Simulation summary

Task: estimate the DFT-PBEsol result for an As atom occupying a Si lattice site (As_{Si}) (site 3 of 9) in trigonal SnSi3 (P3m1) (1 in every 27 substituted).
Answer: substitutional energy 0.0 eV

Task: estimate the r2SCAN+SOC result for a Hf atom occupying a Sr lattice site (Hf_{Sr}) in tetragonal SrCoGa5 (P4/mmm) (1 in every 4 substituted).
Answer: substitutional energy -1.2 eV

Q: What does DFT-PBEsol give for Y substituting for Hf (4-fold site) in Hf6PdAs2 (P31m) (1 in 18)?
A: The substitutional energy is 0.5 eV.

Q: What does DFT-PBEsol give for a Fe atom occupying a Mn lattice site (Fe_{Mn}) (next to 8 Mn) in cubic Mn3Co (Fm-3m) (1 in every 24 substituted) (remark: doubtful)?
A: The substitutional energy is -0.1 eV.

Task: estimate the MS-B86bl result for a Li atom occupying a Fe lattice site (Li_{Fe}) in hexagonal NaFeH3 (P6_3/mmc) (1 in every 6 substituted) (remark: doubtful: it includes the strain energy of another functional's geometry).
Answer: substitutional energy -2.3 eV

Q: What does SevenNet-0 (machine-learned potential) give for an In atom occupying an Ir lattice site (In_{Ir}) in L12 TaIr3 (Pm-3m) (1 in every 24 substituted)?
A: The substitutional energy is 1.6 eV.

Task: estimate the DFT-r2SCAN result for a Sb atom occupying a Te lattice site (Sb_{Te}) in tetragonal Be2CuGaTe4 (I-42m) (1 in every 16 substituted).
Answer: substitutional energy 1.2 eV

Q: What does r2SCAN+SOC give for a Lu atom occupying an Au lattice site (Lu_{Au}) in auricupride (AuCu3) (1 in every 8 substituted) (remark: doubtful: it includes the strain energy of another functional's geometry)?
A: The substitutional energy is 0.0 eV.

Q: What does DFT-HSE06 give for a Cr atom occupying a Mo lattice site (Cr_{Mo}) in tetragonal Mo2Si (I4/mcm) (1 in every 16 substituted)?
A: The substitutional energy is 1.6 eV.

Q: What does MACE-MPA-0 (machine-learned potential) give for a Ta atom occupying a Ti lattice site (Ta_{Ti}) in tetragonal TiAu2 (I4/mmm) (1 in every 9 substituted)?
A: The substitutional energy is 1.3 eV.

Task: estimate the DFT-HSE06 result for a Sn atom occupying a vanadium lattice site (Sn_{V}) in cubic CsVCl6 (F-43m) (1 in every 4 substituted) (remark: doubtful: it includes the strain energy of another functional's geometry).
Answer: substitutional energy 2.5 eV

Task: estimate the DFT-PBEsol result for a Ga atom occupying a Sn lattice site (Ga_{Sn}) in a sheet of InSnTe (1 in every 8 substituted).
Answer: substitutional energy 0.1 eV